Simulation summary

We ran r2SCAN on a N interstitial (N(i)) in ScGdO2 in R-3m, no. 166 and found that its volume that one added N atom takes up is 2.5 Å³ and its change of the cell's net moment with one N atom added is 0.26 μB.